Simulation summary

Task: estimate the transition-state theory on r²SCAN+rVV10 result for the reaction [C4H10O3Si]H* + Ru(EtCp)2 → [C4H10O3Si]Ru(EtCp)* + EtCpH (Ru(EtCp)2 = bis(ethylcyclopentadienyl)ruthenium) at a full inhibitor layer of butyltrihydroxysilane (bound by Si(nBu)(OH)3 + NH2* → SiC4H11O3* + NH3; 3.4 per nm²) on amorphous Si3N4, surface groups: 4.3 NH2/nm² + 4.3 NH/nm² (1.16 nm² supercell, gas pressure 10 Pa) (remark: not checked against measurements; its edge-sharing tetrahedra may be unusually reactive; one patch of a glass that a learned potential made; the slab has a lower form; with estimated vibrations).
Answer: lg(A/s⁻¹), desorption of the gaseous product, T = 250 °C 18.6

Q: What does transition-state theory on r²SCAN+rVV10 give for the reaction O-H* + Ru(EtCp)(dmpd) → O-Ru(EtCp)* + Hdmpd (Ru(EtCp)(dmpd) = (2,4-dimethylpentadienyl)(ethylcyclopentadienyl)ruthenium) on amorphous Ta2O5 with 4.7 OH per nm² (1.27 nm² cell, gas at 10 Pa) (remark: not checked against measurements; one patch of a glass that a learned potential made; the slab has a lower form)?
A: The lg(A/s⁻¹), desorption of the gaseous product, T = 250 °C is 20.1 and the log10 of the desorption rate constant of the gaseous product in s⁻¹ at 250 °C is 2.1.

Q: What does transition-state theory on r²SCAN+rVV10 give for the reaction O-H* + Ru(EtCp)2 → O-Ru(EtCp)* + EtCpH (Ru(EtCp)2 = bis(ethylcyclopentadienyl)ruthenium) at a full inhibitor layer of hexamethyldisilazane (bound by SiMe3(NHSiMe3) + H* → SiC3H9* + SiC3H11N; 2.8 per nm²), less one molecule per cell, on amorphous SiO2 surface bearing 4.1 OH groups per nm² (1.45 nm² supercell, gas pressure 10 Pa) (remark: not checked against measurements; one patch of a glass that a learned potential made; the slab has a lower form; with estimated vibrations)?
A: The lg(A/s⁻¹), desorption of the gaseous product, T = 250 °C is 20.5.

Q: What does transition-state theory on r²SCAN+rVV10 give for the reaction [C6H5N]H* + Hf(OtBu)4 → [C6H5N]Hf(OtBu)3* + tBuOH (Hf(OtBu)4 = tetrakis(tert-butoxo)hafnium) at a full inhibitor layer of aniline (bound by aniline → C6H6N* + ½ H2; 1.9 per nm²) on clean (0001) facet of Ru (1.57 nm² supercell, gas pressure 10 Pa) (remark: not checked against measurements; with estimated vibrations)?
A: The lg(A/s⁻¹), desorption of the gaseous product, T = 250 °C is 18.1.

Q: What does transition-state theory on r²SCAN+rVV10 give for the reaction [C6H6N]* + HfCl4 → Cl* + [C6H6N]HfCl3 at a full inhibitor layer of aniline (bound by aniline → C6H6N* + ½ H2; 4.3 per nm²), less one molecule per cell, on bare (110) face of NiAl (0.92 nm² supercell, gas pressure 10 Pa) (remark: not checked against measurements; with estimated vibrations)?
A: The lg(A/s⁻¹), desorption of the gaseous product, T = 250 °C is 18.6.